Calculations on H transfer from adsorbed cyclo[CH2CH2CH2CHCHCH] to the Ru(10-15) surface to form adsorbed chd (chd: 1,3-cyclohexadiene) with harmonic transition-state theory on RPBE//rev-vdW-DF2 yield a log10 k_f(200 °C) in s⁻¹ of 11.2, a log10 k_f(300 °C) in s⁻¹ of 11.5, a log10 k_f(400 °C) in s⁻¹ of 11.8 and a log10 k_b (s⁻¹ per site, unit coverages) at 300 °C of 7.4.
With harmonic transition-state theory on rev-vdW-DF2, we obtain for CH2* dissociation to CH* + H* on the NiAl(110) surface exposing both Al and Ni (remark: this method missed its lab check on barriers) a log10 k_f(200 °C) in s⁻¹ of 10.6, a log10 k_f(300 °C) in s⁻¹ of 11.1, a log10 k_f(400 °C) in s⁻¹ of 11.4 and a log10 k_b (s⁻¹ per site, unit coverages) at 300 °C of 7.7.
Calculations on SiF3CH3(ads) → SiF2CH3(ads) + F(ads) on Si-terminated C54-phase TiSi2(111) with harmonic transition-state theory on r²SCAN+rVV10//rev-vdW-DF2 (remark: the same calculation in rev-vdW-DF2 missed its lab check on barriers) yield a log10 k_f(200 °C) in s⁻¹ of 1.2, a log10 k_f(300 °C) in s⁻¹ of 3.1, a log10 k_f(400 °C) in s⁻¹ of 4.4, a log10 k_b (s⁻¹ per site, unit coverages) at 300 °C of 5.8 and a log10 of the reactive sticking probability at 300 °C of -10.1.
Calculations on the dissociation of adsorbed Mo((CH3)3CN)(N(CH3)2) into Mo(N(CH3)2)* and (CH3)3CN* on Mo(111) with harmonic transition-state theory on rev-vdW-DF2 (remark: this method missed its lab check on barriers) yield a log10 k_f(200 °C) in s⁻¹ of -0.4, a log10 k_f(300 °C) in s⁻¹ of 1.9, a log10 k_f(400 °C) in s⁻¹ of 3.5 and a log10 k_b (s⁻¹ per site, unit coverages) at 300 °C of 5.3.